Computed values

Task: estimate the HISS result for one Cl atom replacing one O atom in amorphous In-Ga-Zn oxide (In:Ga:Zn atomic ratio 1:2:1) (fourfold O site in the pristine host, with Zn at 1.99 Å, In at 2.16 and 2.23 Å, and Ga at 2.18 Å) (remark: a learned potential made the glass; not checked against measurements; one site in one model; may include the glass's own relaxation).
Answer: Fermi level, counted upwards from the conduction band minimum, at which the ion takes two electrons and parts into a neutral O vacancy and a distant ion (charge +1) -0.43 eV

Task: estimate the HSE06 (relaxed in HSE06) result for one F atom replacing one O atom in amorphous In-Ga-Zn oxide (In:Ga:Zn atomic ratio 1:3:2) (parent site O, CN = 4: Ga (1.82 Å), Zn (1.99, 2.00, 2.02 Å)) (remark: a learned potential made the glass; not checked against measurements; one site in one model).
Answer: Fermi level, counted upwards from the conduction band minimum, at which the ion takes two electrons and parts into a neutral O vacancy and a distant ion (charge +1) 0.30 eV

Task: estimate the DFT-HSE06 result for one Cl atom replacing one O atom in amorphous In-Ga-Zn oxide (In:Ga:Zn atomic ratio 3:2:1) (fourfold-coordinated O site, originally 1.89 Å from Ga, 1.94 Å from Zn, 2.18 and 2.49 Å from two In) (remark: a learned potential made the glass; not checked against measurements; one site in one model; includes a lasting rearrangement of the glass).
Answer: Fermi level, counted upwards from the conduction band minimum, at which the ion takes two electrons and parts into a neutral O vacancy and a distant ion (charge +1) 0.74 eV

Task: estimate the DFT-r2SCAN result for a substitutional fluorine impurity (F_O) in an amorphous oxide of In and Ga in the atomic ratio 1:5 (at an O position whose bonds measured 1.82 and 1.85 Å to Ga and 2.13 Å to In before the defect was introduced) (remark: a learned potential made the glass; not checked against measurements; one site in one model).
Answer: Fermi level, counted upwards from the conduction band minimum, at which the ion takes two electrons and parts into a neutral O vacancy and a distant ion (charge +1) 0.37 eV

Task: estimate the HSE06 (relaxed in HSE06) result for a substitutional fluorine impurity (F_O) in an amorphous oxide of In and Ga in the atomic ratio 1:2 (at the oxygen site whose three bonds to gallium measured 1.87, 1.88 and 2.04 Å before defect formation) (remark: a learned potential made the glass; not checked against measurements; one site in one model; includes a lasting rearrangement of the glass).
Answer: Fermi level, counted upwards from the conduction band minimum, at which the ion takes two electrons and parts into a neutral O vacancy and a distant ion (charge +1) 0.64 eV

Q: What does HSE06 (relaxed in HSE06) give for one Cl atom replacing one O atom in amorphous In-Ga-Zn oxide (In:Ga:Zn atomic ratio 1:1:2) (parent site O, CN = 4: Zn (1.97 Å), In (2.12, 2.17, 2.30 Å)) (remark: a learned potential made the glass; not checked against measurements; one site in one model; includes a lasting rearrangement of the glass)?
A: The Fermi level, counted upwards from the conduction band minimum, at which the ion takes two electrons and parts into a neutral O vacancy and a distant ion (charge +1) is 0.15 eV.

Q: What does DD-PBE0 give for a substitutional fluorine impurity (F_O) in an amorphous oxide of Ga and Zn in the atomic ratio 1:5 (parent site O, CN = 4: Ga (1.84 Å), Zn (1.96, 2.06, 2.15 Å)) (remark: a learned potential made the glass; not checked against measurements; one site in one model)?
A: The Fermi level, counted upwards from the conduction band minimum, at which the ion takes two electrons and parts into a neutral O vacancy and a distant ion (charge +1) is -0.45 eV.

Task: estimate the DFT-HSE06 result for F on O's site in amorphous InGaZnO4 (cooled at 270 K/ps) (at an O site originally bonded to Ga at 1.90 Å, Ga at 2.04 Å, In at 2.12 Å, In at 2.30 Å) (remark: a learned potential made the glass; not checked against measurements; one site in one model; includes a lasting rearrangement of the glass).
Answer: Fermi level, counted upwards from the conduction band minimum, at which the ion takes two electrons and parts into a neutral O vacancy and a distant ion (charge +1) 0.75 eV

Task: estimate the DFT-r2SCAN result for F on O's site in amorphous In-Ga oxide (In:Ga = 2:1) (at an O site originally bonded to Ga at 1.86 Å, Ga at 1.94 Å, In at 2.26 Å) (remark: a learned potential made the glass; not checked against measurements; one site in one model).
Answer: Fermi level, counted upwards from the conduction band minimum, at which the ion takes two electrons and parts into a neutral O vacancy and a distant ion (charge +1) 1.28 eV

Q: What does HISS give for one F atom replacing one O atom in amorphous In-Ga-Zn oxide (In:Ga:Zn atomic ratio 2:3:1) (at an O position whose bonds measured 1.84 and 1.87 Å to Ga and 2.07 Å to In before the defect was introduced) (remark: a learned potential made the glass; not checked against measurements; one site in one model)?
A: The Fermi level, counted upwards from the conduction band minimum, at which the ion takes two electrons and parts into a neutral O vacancy and a distant ion (charge +1) is -0.20 eV.